Task: estimate the r²SCAN+SOC result for the (311) surface of bcc gold (d_slab = 12.2 Å).
Answer: near-Fermi-level density of states (DOS, window half-width ≈ 0.2 eV) 0.282 states/eV per atom

Task: estimate the DFT (r2SCAN) result for the (101) surface of tetragonal V4MoPt5 (space group P4/mmm, #123) (d_slab = 10.6 Å) (remark: doubtful: the cell isn't fully relaxed).
Answer: near-Fermi-level density of states (DOS, window half-width ≈ 0.2 eV) 0.783 states/eV per atom, near-EF spin polarization 12.31 % and maximum local spin moment 1.944 Bohr magnetons

Task: estimate the WC result for a (001) film of Ti2Rh3 (about 8 Å thick, with Ir for the outermost Rh).
Answer: near-Fermi-level density of states (DOS, window half-width ≈ 0.2 eV) 0.960 states/eV per atom

Task: estimate the BLYP result for the (001) surface of orthorhombic Y3AlSe2 (space group Immm, #71) (d_slab = 12.7 Å).
Answer: near-Fermi-level density of states (DOS, window half-width ≈ 0.2 eV) 0.234 states/eV per atom